Calculated properties

[GGA-PBEsol] Fe3CoNi2 (Pmmm, #47): aggregate compressional wave velocity VP = 5.965 km s⁻¹, speed of sound (shear waves, polycrystal) = 3.133 km s⁻¹, Debye temperature derived from elastic moduli = 472.4 K
[PET-OMat-S (machine-learned potential)] NbMo3 (Fm-3m, #225): aggregate compressional wave velocity VP = 6.044 km s⁻¹, speed of sound (shear waves, polycrystal) = 3.088 km s⁻¹, Debye temperature derived from elastic moduli = 405.9 K
[PET-OMAD-S (machine-learned potential)] Heusler ScCu2In (Fm-3m): aggregate compressional wave velocity VP = 4.643 km s⁻¹, speed of sound (shear waves, polycrystal) = 2.475 km s⁻¹, Debye temperature derived from elastic moduli = 328.5 K
[GGA-PBEsol] Hf2N2Se (P6_3/mmc, #194): aggregate compressional wave velocity VP = 5.134 km s⁻¹, speed of sound (shear waves, polycrystal) = 2.735 km s⁻¹, Debye temperature derived from elastic moduli = 372.6 K
[PET-OMAD-S (machine-learned potential)] pyrite-type SiAs2 (Pa-3, #205): aggregate compressional wave velocity VP = 5.384 km s⁻¹, speed of sound (shear waves, polycrystal) = 3.132 km s⁻¹, Debye temperature derived from elastic moduli = 392.8 K
[GGA-PBEsol] ordered Mg0.5Hg0.5S (Pmc2_1, #26): aggregate compressional wave velocity VP = 3.992 km s⁻¹, speed of sound (shear waves, polycrystal) = 1.804 km s⁻¹, Debye temperature derived from elastic moduli = 210.4 K
[GGA-PBEsol] ordered Hf0.5Zr0.5N (P4/mmm, #123): aggregate compressional wave velocity VP = 6.825 km s⁻¹, speed of sound (shear waves, polycrystal) = 3.927 km s⁻¹, Debye temperature derived from elastic moduli = 573.5 K
[DFT-LDA] TiMnRhGe (F-43m): aggregate compressional wave velocity VP = 6.540 km s⁻¹, speed of sound (shear waves, polycrystal) = 3.450 km s⁻¹, Debye temperature derived from elastic moduli = 492.6 K
[r2SCAN meta-GGA] Hf4Nb4ZnIn (Cmmm): aggregate compressional wave velocity VP = 4.306 km s⁻¹, speed of sound (shear waves, polycrystal) = 2.205 km s⁻¹, Debye temperature derived from elastic moduli = 272.9 K
[DFT-LDA] KNaLiAsS4 (I-4, #82): aggregate compressional wave velocity VP = 4.346 km s⁻¹, speed of sound (shear waves, polycrystal) = 2.276 km s⁻¹, Debye temperature derived from elastic moduli = 270.4 K
[PET-OMat-S (machine-learned potential)] Pd7Cu (Fm-3m, #225): aggregate compressional wave velocity VP = 4.228 km s⁻¹, speed of sound (shear waves, polycrystal) = 1.852 km s⁻¹, Debye temperature derived from elastic moduli = 252.9 K
[MACE-MPA-0 (machine-learned potential)] TiCu5 (F-43m, #216): aggregate compressional wave velocity VP = 5.287 km s⁻¹, speed of sound (shear waves, polycrystal) = 2.825 km s⁻¹, Debye temperature derived from elastic moduli = 400.1 K